According to DFT-r2SCAN, Sr2Pt4Ga3As in P-4m2 has a reflectance at 450 nm of 50 %, a reflectance at 550 nm of 62 %, a reflectance at 633 nm of 67 % and a reflectance at 650 nm of 68 %.
According to DFT-r2SCAN, Fe₃Rh₅ in Cmmm has a d(log moment)/d(log volume) of 0.66 and a bulk modulus under hydrostatic loading of 220 GPa.
According to r2SCAN+rVV10, Rb3Ac2US6 in C2/m has a NV (300 K) of 1.6e+21 per cm³, a separation of the two highest valence bands in the VBM spin channel of 0.00 eV and an absolute energy difference between the majority- and minority-spin VBMs of 2.74 eV.
At the DFT-r2SCAN level, PdAu6In in P-6m2 shows a density of states at the Fermi level with spin-orbit coupling of 0.32 per eV per atom.